HSE06 on r2SCAN geometries run on Si (No. 227), Te_Si at the perfect screw dislocation, Burgers vector 1/2⟨110⟩, line along ⟨110⟩, core structure: glide set, reconstructed with a double period, one defect per 15.4 Å of line (remark: the same calculation in r2SCAN missed its lab check) finished: dislocation binding energy with the Fermi level at the middle of the band gap, positive if attractive, defect charge +2 in the bulk and +1 at the dislocation core = 0.79 eV, defect–dislocation binding energy for q = +2, positive for attraction = 0.44 eV, defect–dislocation binding energy for q = +1, positive for attraction = 0.98 eV, defect–dislocation binding energy for q = 0, positive for attraction = 1.36 eV
r2SCAN run on InP (F-43m), Ge on In's site at the P core of the 30° Shockley partial, Burgers vector 1/6⟨112⟩, line along ⟨110⟩, glide plane (111), core structure: glide set, with its core atoms paired along the line, one defect per 16.7 Å of line (remark: this method missed its lab check in Si; includes the potential of a charged line, which depends on the cell) finished: binding energy to the dislocation (positive = attractive) at a Fermi level 0.49 eV above the VBM = 0.17 eV, binding energy to the dislocation (positive = attractive) at a Fermi level 0.99 eV above the VBM = 0.57 eV
HSE06 on r2SCAN geometries run on SiC (No. 216), tin replacing silicon at the carbon core of the Lomer edge dislocation, Burgers vector 1/2⟨110⟩, line along ⟨110⟩, glide plane (001), core structure: 5/7 ring, one defect per 12.3 Å of line (remark: the same calculation in r2SCAN missed its lab check in Si; the crystal between the cell's cores is strongly sheared) finished: defect–dislocation binding energy for q = 0, positive for attraction = 1.96 eV
r2SCAN run on GaAs (No. 216), substitutional O on the As site at the As core of the undissociated 60° dislocation, Burgers vector 1/2⟨110⟩, line along ⟨110⟩, glide plane (111), core structure: glide set, with a 5/7 ring and a single period, one defect per 16.0 Å of line (remark: this method missed its lab check in Si; the core shifts or is rebuilt, so it depends on the defects' spacing; includes the potential of a charged line, which depends on the cell) finished: binding energy to the dislocation (positive = attractive) at a Fermi level 0.16 eV above the VBM = 1.83 eV, binding energy to the dislocation (positive = attractive) at a Fermi level 0.72 eV above the VBM = 2.09 eV